Calculated properties

## SrPtP2 in Cmcm
r2SCAN results
density of electronic states at ε_F: 0.21 per eV per atom

## jervisite (NaO6ScSi2)
HSE06 results
calculated E_gap: 7.07 eV

## Au5LaPd6 in Immm
r2SCAN results
ε_2^inter(0.5 eV): 81
ε_2^inter(0.75 eV): 39
ε_2^inter(1 eV): 26
ε_2^inter(1.25 eV): 23
ε_2^inter(1.5 eV): 24
ε_2^inter(2 eV): 19

## As4HfNi2Pd2Zr2 in Pm
HSE06 results
calculated band gap in the presence of spin-orbit coupling: 0.00 eV

## Br8Tl2Zn in C2/m
r2SCAN+rVV10 results
formation energy: -0.63 eV/atom

## Al2Ti6Zn in C2/m
r2SCAN results
magnetic moment per atom: 0.00 μB/atom

## Na2O4RbTa in I-42m
r2SCAN results
electric field gradient V_zz at Rb: -0.46 ×10²¹ V/m²
Rb quadrupolar asymmetry parameter η_Q: 0.00
absolute value of eQV_zz/h at the rubidium nucleus: 1.48 MHz
Rb NQR frequency ν_NQR (highest line): 0.742 MHz
electric field gradient V_zz at Na: 1.96 ×10²¹ V/m²
Na quadrupolar asymmetry parameter η_Q: 0.00

## Ti2CBi in Pmmn
r2SCAN+rVV10 results
electric field gradient V_zz at C: -0.12 ×10²¹ V/m²
C quadrupolar asymmetry parameter η_Q: 0.04
electric field gradient V_zz at Bi: 53.5 ×10²¹ V/m²
Bi quadrupolar asymmetry parameter η_Q: 0.35
absolute value of eQV_zz/h at the bismuth nucleus: 546 MHz
Bi NQR frequency ν_NQR (highest line): 90.0 MHz

## Cl4INi in C2/c
r2SCAN+U+rVV10 results
Ni–Cl nearest-neighbor distance: 2.34 Å
I–Cl nearest-neighbor distance: 2.48 Å

## Ca3RhGa3Ge2 in P-62m
r2SCAN results
electric field gradient V_zz at Ca: -0.80 ×10²¹ V/m²
Ca quadrupolar asymmetry parameter η_Q: 0.56
absolute value of eQV_zz/h at the calcium nucleus: 0.791 MHz
Ca NQR frequency ν_NQR (highest line): 0.164 MHz
electric field gradient V_zz at Rh: -3.54 ×10²¹ V/m²
Rh quadrupolar asymmetry parameter η_Q: 0.00

## ZnMnCr4Se8 in F-43m
HSE06 results
calculated E_gap: 1.21 eV

## Ag4SF in P-1
r2SCAN results
Ag–F nearest-neighbor distance: 2.30 Å
Ag–S nearest-neighbor distance: 2.48 Å